First-principles data

compound	symmetry	case	method	conduction-band effective mass [m₀]
Ca4AsPO	#123	2 + 2 superlattice	DFT (PBEsol)	0.27